According to HSE, Ca2MgPt2 [Immm] (remark: not checked against measurements) has a ρ₀λ product along a (constant mean free path approximation) of 13.2 ×10⁻¹⁶ Ω m², a resistivity–mean free path product for transport along b, constant-λ approximation of 13.4 ×10⁻¹⁶ Ω m², a ρ₀λ product along c (constant mean free path approximation) of 19.1 ×10⁻¹⁶ Ω m² and a product of bulk resistivity and electron mean free path, averaged over current directions, with constant mean free path of 14.8 ×10⁻¹⁶ Ω m².

At the TASK level, cubic tantalum carbide (remark: not checked against measurements) shows a ρ₀ × λ, isotropic constant electron mean free path of 6.98 ×10⁻¹⁶ Ω m².

At the LAK level, rock-salt scandium monosulfide (r2SCAN-relaxed structure) shows a ρ₀ × λ, isotropic constant electron mean free path of 8.62 ×10⁻¹⁶ Ω m².

According to GGA-PBEsol, Hf3Cu4Ge2 [P-62m] (r2SCAN-relaxed structure) has a ρ₀λ product along a (constant mean free path approximation) of 28.8 ×10⁻¹⁶ Ω m², a ρ₀λ product along c (constant mean free path approximation) of 31.1 ×10⁻¹⁶ Ω m² and a resistivity times electron mean free path (same λ for all states, from the directional mean of the conductivity) of 29.5 ×10⁻¹⁶ Ω m².

At the LAK level, FeSi-type PdAl (remark: not checked against measurements) shows a ρ₀ × λ, isotropic constant electron mean free path of 18.1 ×10⁻¹⁶ Ω m².

According to r²SCAN, LuRuB2 [Pnma] (relaxed using the r2SCAN functional, b the shortest axis and c the longest) has a ρ₀λ product along a (constant mean free path approximation) of 22.3 ×10⁻¹⁶ Ω m², a resistivity–mean free path product for transport along b, constant-λ approximation of 19.9 ×10⁻¹⁶ Ω m², a ρ₀λ product along c (constant mean free path approximation) of 23.4 ×10⁻¹⁶ Ω m² and a resistivity times electron mean free path (same λ for all states, from the directional mean of the conductivity) of 21.8 ×10⁻¹⁶ Ω m².

At the GGA-PBEsol level, YNiIn [P-62m] (r2SCAN structure) shows a ρ₀λ product along a (constant mean free path approximation) of 18.9 ×10⁻¹⁶ Ω m², a ρ₀λ product along c (constant mean free path approximation) of 9.30 ×10⁻¹⁶ Ω m² and a resistivity times electron mean free path (same λ for all states, from the directional mean of the conductivity) of 14.1 ×10⁻¹⁶ Ω m².

According to r²SCAN, Y3Pt2Ga9 [Immm] (r2SCAN-optimized geometry with lattice parameters a < b < c) has a ρ₀λ product along a (constant mean free path approximation) of 15.9 ×10⁻¹⁶ Ω m², a resistivity–mean free path product for transport along b, constant-λ approximation of 18.1 ×10⁻¹⁶ Ω m², a ρ₀λ product along c (constant mean free path approximation) of 35.4 ×10⁻¹⁶ Ω m² and a resistivity times electron mean free path (same λ for all states, from the directional mean of the conductivity) of 20.5 ×10⁻¹⁶ Ω m².

According to HSE, ScAg4 [I4/m] (r2SCAN-relaxed structure) has a ρ₀λ product along a (constant mean free path approximation) of 16.3 ×10⁻¹⁶ Ω m², a ρ₀λ product along c (constant mean free path approximation) of 15.1 ×10⁻¹⁶ Ω m² and a resistivity times electron mean free path (same λ for all states, from the directional mean of the conductivity) of 15.9 ×10⁻¹⁶ Ω m².

At the r2SCAN + SOC level, Mg3Ir [P63cm] (r2SCAN structure) shows a ρ₀λ product along a (constant mean free path approximation) of 18.3 ×10⁻¹⁶ Ω m², a ρ₀λ product along c (constant mean free path approximation) of 18.1 ×10⁻¹⁶ Ω m² and a resistivity times electron mean free path (same λ for all states, from the directional mean of the conductivity) of 18.2 ×10⁻¹⁶ Ω m².

At the GGA-PBEsol level, Heusler Cu2HfAl [Fm-3m] (remark: not checked against measurements) shows a ρ₀ × λ, isotropic constant electron mean free path of 11.6 ×10⁻¹⁶ Ω m².

At the LAK level, VRh [P4/mmm] (r2SCAN-relaxed structure) (remark: the lattice has imaginary phonons at 295 K in one or more functionals) shows a ρ₀λ product along a (constant mean free path approximation) of 5.05 ×10⁻¹⁶ Ω m², a ρ₀λ product along c (constant mean free path approximation) of 5.90 ×10⁻¹⁶ Ω m² and a resistivity times electron mean free path (same λ for all states, from the directional mean of the conductivity) of 5.30 ×10⁻¹⁶ Ω m².

According to r²SCAN, Zr3As2 [Pnma] (r2SCAN-relaxed structure, b < c < a) has a ρ₀λ product along a (constant mean free path approximation) of 31.8 ×10⁻¹⁶ Ω m², a resistivity–mean free path product for transport along b, constant-λ approximation of 39.1 ×10⁻¹⁶ Ω m², a ρ₀λ product along c (constant mean free path approximation) of 26.2 ×10⁻¹⁶ Ω m² and a resistivity times electron mean free path (same λ for all states, from the directional mean of the conductivity) of 31.5 ×10⁻¹⁶ Ω m².

At the GGA-PBEsol level, SrMgIn3 [I-4m2] (r2SCAN-relaxed structure) shows a ρ₀λ product along a (constant mean free path approximation) of 20.1 ×10⁻¹⁶ Ω m², a ρ₀λ product along c (constant mean free path approximation) of 39.2 ×10⁻¹⁶ Ω m² and a resistivity times electron mean free path (same λ for all states, from the directional mean of the conductivity) of 24.0 ×10⁻¹⁶ Ω m².

According to HSE, Y2CoGa8 [P4/mmm] (r2SCAN-relaxed structure) has a ρ₀λ product along a (constant mean free path approximation) of 11.4 ×10⁻¹⁶ Ω m², a ρ₀λ product along c (constant mean free path approximation) of 30.0 ×10⁻¹⁶ Ω m² and a resistivity times electron mean free path (same λ for all states, from the directional mean of the conductivity) of 14.3 ×10⁻¹⁶ Ω m².

According to r²SCAN, TaZn2 [P6_3/mmc] (r2SCAN-relaxed structure) has a ρ₀λ product along a (constant mean free path approximation) of 31.6 ×10⁻¹⁶ Ω m², a ρ₀λ product along c (constant mean free path approximation) of 21.2 ×10⁻¹⁶ Ω m² and a resistivity times electron mean free path (same λ for all states, from the directional mean of the conductivity) of 27.2 ×10⁻¹⁶ Ω m².

At the r2SCAN + SOC level, PbPt2O4 [P-1] (r2SCAN-optimized geometry with lattice parameters a < b < c) shows a resistivity times electron mean free path (same λ for all states, from the directional mean of the conductivity) of 35.4 ×10⁻¹⁶ Ω m².

According to LAK, Nb4CoP [P4/mcc] (r2SCAN structure) has a ρ₀λ product along a (constant mean free path approximation) of 25.3 ×10⁻¹⁶ Ω m², a ρ₀λ product along c (constant mean free path approximation) of 22.0 ×10⁻¹⁶ Ω m² and a resistivity times electron mean free path (same λ for all states, from the directional mean of the conductivity) of 24.1 ×10⁻¹⁶ Ω m².

At the r2SCAN + SOC level, ZrSi2 (zirconium disilicide) [Cmcm] (remark: not checked against measurements) shows a ρ₀λ product along a (constant mean free path approximation) of 22.1 ×10⁻¹⁶ Ω m², a resistivity–mean free path product for transport along b, constant-λ approximation of 41.2 ×10⁻¹⁶ Ω m², a ρ₀λ product along c (constant mean free path approximation) of 18.4 ×10⁻¹⁶ Ω m² and a product of bulk resistivity and electron mean free path, averaged over current directions, with constant mean free path of 24.2 ×10⁻¹⁶ Ω m².

According to GGA-PBEsol, BiPtSe [P2_13] (r2SCAN-relaxed structure) has a ρ₀ × λ, isotropic constant electron mean free path of 20.6 ×10⁻¹⁶ Ω m².

At the GGA-PBEsol level, Ta2Be [I4/mcm] (remark: not checked against measurements) shows a ρ₀λ product along a (constant mean free path approximation) of 13.6 ×10⁻¹⁶ Ω m², a ρ₀λ product along c (constant mean free path approximation) of 7.36 ×10⁻¹⁶ Ω m² and a product of bulk resistivity and electron mean free path, averaged over current directions, with constant mean free path of 10.6 ×10⁻¹⁶ Ω m².

At the r²SCAN level, B19 MoRh [Pmma] (r2SCAN structure, axes b < a < c) (remark: the lattice has imaginary phonons at 295 K in one or more functionals) shows a ρ₀λ product along a (constant mean free path approximation) of 6.66 ×10⁻¹⁶ Ω m², a resistivity–mean free path product for transport along b, constant-λ approximation of 5.27 ×10⁻¹⁶ Ω m², a ρ₀λ product along c (constant mean free path approximation) of 7.48 ×10⁻¹⁶ Ω m² and a resistivity times electron mean free path (same λ for all states, from the directional mean of the conductivity) of 6.33 ×10⁻¹⁶ Ω m².

According to HSE, CaBe2Ge2 [P4/nmm] (r2SCAN-relaxed structure) has a ρ₀λ product along a (constant mean free path approximation) of 15.2 ×10⁻¹⁶ Ω m², a ρ₀λ product along c (constant mean free path approximation) of 130 ×10⁻¹⁶ Ω m² and a resistivity times electron mean free path (same λ for all states, from the directional mean of the conductivity) of 21.6 ×10⁻¹⁶ Ω m².

According to r²SCAN, rock-salt mercury telluride [Fm-3m] (r2SCAN-relaxed structure) (remark: without dispersion, so weakly bound layers or chains may lie too far apart; the lattice has imaginary phonons at 295 K in one or more functionals) has a ρ₀ × λ, isotropic constant electron mean free path of 11.7 ×10⁻¹⁶ Ω m².

At the r²SCAN level, CsCl-type ScPt (r2SCAN-relaxed structure) (remark: the lattice has imaginary phonons at 295 K in one or more functionals) shows a ρ₀ × λ, isotropic constant electron mean free path of 7.51 ×10⁻¹⁶ Ω m².

At the LAK level, Ba3Cd2As4 [C2/m] (r2SCAN-relaxed structure, b < c < a) (remark: without dispersion, so weakly bound layers or chains may lie too far apart; its Fermi surface is small, so slight doping could change this greatly; it has a gap, or nearly one, in some functional, so may be no metal) shows a resistivity times electron mean free path (same λ for all states, from the directional mean of the conductivity) of 673 ×10⁻¹⁶ Ω m².

According to r²SCAN, TlCu2Te2 [I4/mmm] (r2SCAN structure) has a ρ₀λ product along a (constant mean free path approximation) of 18.5 ×10⁻¹⁶ Ω m², a ρ₀λ product along c (constant mean free path approximation) of 96.0 ×10⁻¹⁶ Ω m² and a resistivity times electron mean free path (same λ for all states, from the directional mean of the conductivity) of 25.4 ×10⁻¹⁶ Ω m².

At the GGA-PBEsol level, Mo3B2 [P4/mbm] (remark: not checked against measurements) shows a ρ₀λ product along a (constant mean free path approximation) of 7.99 ×10⁻¹⁶ Ω m², a ρ₀λ product along c (constant mean free path approximation) of 11.1 ×10⁻¹⁶ Ω m² and a product of bulk resistivity and electron mean free path, averaged over current directions, with constant mean free path of 8.82 ×10⁻¹⁶ Ω m².

According to HSE, Mo2CoB2 [Immm] (remark: not checked against measurements; this method has a lower state, which isn't used) has a ρ₀λ product along a (constant mean free path approximation) of 11.2 ×10⁻¹⁶ Ω m², a resistivity–mean free path product for transport along b, constant-λ approximation of 7.47 ×10⁻¹⁶ Ω m², a ρ₀λ product along c (constant mean free path approximation) of 14.8 ×10⁻¹⁶ Ω m² and a product of bulk resistivity and electron mean free path, averaged over current directions, with constant mean free path of 10.3 ×10⁻¹⁶ Ω m².

At the r²SCAN level, AlB2-type lutetium diboride (r2SCAN-relaxed structure) shows a ρ₀λ product along a (constant mean free path approximation) of 10.3 ×10⁻¹⁶ Ω m², a ρ₀λ product along c (constant mean free path approximation) of 12.4 ×10⁻¹⁶ Ω m² and a resistivity times electron mean free path (same λ for all states, from the directional mean of the conductivity) of 10.9 ×10⁻¹⁶ Ω m².

According to LAK, MnP-type zirconium monotelluride [Pnma] (r2SCAN-relaxed structure, b < c < a) has a ρ₀λ product along a (constant mean free path approximation) of 40.8 ×10⁻¹⁶ Ω m², a resistivity–mean free path product for transport along b, constant-λ approximation of 34.3 ×10⁻¹⁶ Ω m², a ρ₀λ product along c (constant mean free path approximation) of 60.7 ×10⁻¹⁶ Ω m² and a resistivity times electron mean free path (same λ for all states, from the directional mean of the conductivity) of 42.7 ×10⁻¹⁶ Ω m².

According to r2SCAN + SOC, LaIrGe [I4_1md] (r2SCAN-relaxed structure) has a ρ₀λ product along a (constant mean free path approximation) of 32.7 ×10⁻¹⁶ Ω m², a ρ₀λ product along c (constant mean free path approximation) of 39.5 ×10⁻¹⁶ Ω m² and a resistivity times electron mean free path (same λ for all states, from the directional mean of the conductivity) of 34.7 ×10⁻¹⁶ Ω m².